Computed values

We ran r2SCAN+rVV10 on melt-quenched amorphous Si31As19Te13Se37 (remark: a learned potential made the glass) and found that its density (d) is 3.758 g/cm3, its tensile modulus is 18.4 GPa, its average atomic coordination is 2.82, its mean bond length is 2.386 Å and its formation energy is -0.188 eV/atom.

We ran r2SCAN with HSE06's shift on amorphous Ge37As22Te30S11 (remark: a learned potential made the glass) and found that its refractive index at 1550 nm is 4.124.

When melt-quenched amorphous Ga28In5As22Se45 is calculated with r2SCAN+rVV10 (remark: a learned potential made the glass), the density (d) is 4.886 g/cm3, the tensile modulus is 36.3 GPa, the average atomic coordination is 3.21, the mean bond length is 2.486 Å and the formation energy is -0.417 eV/atom.

We ran r2SCAN with HSE06's shift on melt-quenched amorphous Ge6As44Se37S13 (remark: a learned potential made the glass) and found that its refractive index at 1550 nm is 2.804.

When melt-quenched amorphous Si0.66Al0.34O0.915N0.61 is calculated with r2SCAN (remark: a learned potential made the glass), the static dielectric constant ε0 is 7.16.

We ran r2SCAN with HSE06's shift on melt-quenched amorphous Ge15Sb50Se35 (remark: a learned potential made the glass; this method failed a lab check: Tauc gap, between like materials) and found that its calculated optical gap E_opt from Tauc extrapolation is 0.432 eV.

We ran r2SCAN with HSE06's shift on melt-quenched amorphous Ge14Te38Se48 (remark: a learned potential made the glass; this method failed a lab check: Tauc gap, between like materials) and found that its calculated optical gap E_opt from Tauc extrapolation is 0.999 eV.

When amorphous La50Si37Ta13 oxide is calculated with a learned potential, the mass per unit volume is 5.307 g/cm3, the total atomic number density is 67.94 atoms/nm³ and the mean cation co-ordination number is 5.984.

When amorphous Ge47S36Te17 is calculated with r2SCAN (remark: a learned potential made the glass), the static dielectric constant ε0 is 19.5.

When melt-quenched amorphous 90SiO2·5BaO·5ZrO2 is calculated with r2SCAN (remark: a learned potential made the glass), the static dielectric constant ε0 is 4.71.

We ran r2SCAN on amorphous Sn54Ge26W20 oxide (remark: a learned potential made the glass) and found that its static dielectric constant ε0 is 11.9.

When amorphous Zn71Ga15W14 oxide is calculated with r2SCAN+rVV10 (remark: a learned potential made the glass), the density (d) is 5.885 g/cm3, the tensile modulus is 85.9 GPa, the mean number of nearest neighbours around a cation is 4.43, the mean bond length is 1.949 Å and the formation energy is -1.80 eV/atom.

When amorphous Si80P20 oxide is calculated with r2SCAN (remark: a learned potential made the glass), the static dielectric constant ε0 is 3.96.

We ran r2SCAN with HSE06's shift on melt-quenched amorphous Ge18As26S56 (remark: a learned potential made the glass) and found that its refractive index at 1550 nm is 2.354.

When melt-quenched amorphous Si8C92 (3.226 g/cm3) is calculated with r2SCAN (remark: a learned potential made the glass), the static dielectric constant ε0 is 10.8.

When melt-quenched amorphous 72.2ZnO·24.7GeO2·3.1In2O3 is calculated with r2SCAN (remark: a learned potential made the glass), the static dielectric constant ε0 is 11.6.